First-principles data

We ran RPBE on O on S's site next to Ti on Mo's site in 2H-MoS2 [P63/mmc] (2H polytype, at the measured lattice, charge 0, Cs symmetry) and found that its O–Ti bond length at the defect is 2.010 angstrom.